First-principles data

Crystal, Space group, System, Functional, Result, measured
U3P3S, C2, -, "the Hubbard-I limit (on PBEsol, with multiplets scaled as the lanthanides' are)", "f ion's valence in the Hubbard-I limit 4; energy to bring an electron from the filled bands into the f shell, in the Hubbard-I limit 0.6 eV", -
NaZnMnI5, R3, -, DFT-r2SCAN, volume 49.9 Å³/atom, -
RhSCl, P63mc, -, r2SCAN+rVV10, energy of formation -0.79 eV/atom, -
ordered Ba0.5Sr0.5Al4Te7, C2, -, r2SCAN+rVV10, volume 35.9 Å³/atom, -
Na3Li2Co3N3, P-62m, -, DFT-r2SCAN, largest atomic moment 1.64 μB; magnetisation 0.00 T; lead of parallel spins over the best other order -392 meV per magnetic atom, -
Li2ZnCl4 (lithium tetrachlorozincate), Fd-3m, -, DFT-r2SCAN, shear modulus 17.5 GPa; Young's modulus 45 GPa, -
AgAuI4, P2_1/c, -, optB86b-vdW, density 6.79 g/cm³; states at Fermi level 0.086 per eV per atom, -
GeRuO4, I4_1md, -, DFT-r2SCAN, net moment 0.00 μB/atom, -
MnSnAs2, I-42d, -, DFT-r2SCAN, volume 26.4 Å³/atom, -
senarmontite (antimony trioxide), -, -, DFT-HSE06, calculated band gap 4.34 eV, band gap = 4.2 eV (senarmontite)
Ba2CdPb, Fm-3m, -, DFT-r2SCAN, density 6.37 g/cm³; energy above competing phases 6 meV/atom; cohesive energy 2.60 eV/atom; states at Fermi level 0.11 per eV per atom, -
Na2FeTeO6, P-31c, -, r2SCAN+U, energy of formation -1.56 eV/atom, -
KBiTe2, R-3m, -, r2SCAN+rVV10, calculated band gap 1.43 eV, -
Na2Pd3Si5, Ibam, -, DFT-r2SCAN, volume 16.8 Å³/atom, -
NaAu2P3, C2/c, start: r²SCAN, GW (G₀W₀@r2SCAN), calculated band gap 1.08 eV, -
Tl3ScF6, P4/mnc, -, DFT-r2SCAN, calculated band gap 3.75 eV, -
Pt2InSn, P-6m2, -, DFT-r2SCAN, net moment 0.00 μB/atom, -
KLa(O2)2, I-42d, -, DFT-r2SCAN, density 3.93 g/cm³; energy above competing phases 101 meV/atom; cohesive energy 4.63 eV/atom, -
PaNI, R-3m, -, vdW-DF-cx, net moment 0.00 μB/atom, -
Cs8Co2Se6I3, Cm, -, r2SCAN+rVV10, largest atomic moment 2.41 μB; lead of parallel spins over the best other order -78 meV per magnetic atom, -
BaCe2O4, Fd-3m, -, DFT-r2SCAN, density 5.74 g/cm³; energy above competing phases 22 meV/atom; cohesive energy 6.46 eV/atom, -
MgSnF4, C2, -, r2SCAN+rVV10, volume 13.7 Å³/atom, -
YbGa2, Imma, -, DFT-r2SCAN, energy of formation -0.64 eV/atom, -
NaMn4HO4, I-4, -, DFT-HSE06, energy of formation -1.52 eV/atom, -
Na4GeO4 (sodium orthogermanate), P-43m, -, DFT-PBEsol, volume 13.2 Å³/atom, -
Rh3Sn, I4/mmm, -, DFT-PBE, density 11.47 g/cm³; energy above competing phases -4 meV/atom; cohesive energy 5.35 eV/atom; states at Fermi level 0.77 per eV per atom, -
Cu2Sb-type MnAlGe, P4/nmm, -, r2SCAN+rVV10, largest atomic moment 2.53 μB; magnetisation 0.62 T; size of the spin polarisation at Fermi level 46 %; lead of parallel spins over the best other order 31 meV per magnetic atom, "ordered moment = 1.7 μB (Cu2Sb type, for Mn, M(I) site), saturation magnetisation = 0.36 T"
LuPtSn, F-43m, -, DFT-PBEsol, net moment 0.00 μB/atom, -
Ba2La2As3, I2_13, -, DFT-r2SCAN, density 5.91 g/cm³; energy above competing phases 92 meV/atom; cohesive energy 4.38 eV/atom; states at Fermi level 0.59 per eV per atom, -
Ru2ZnB2, I4_1/amd, -, DFT-r2SCAN, net moment 0.00 μB/atom, -
MgBe2P2, P-3m1, -, HSEsol, calculated band gap 1.24 eV, -
CdCl2, P-3m1, -, HSEsol, net moment 0.00 μB/atom, -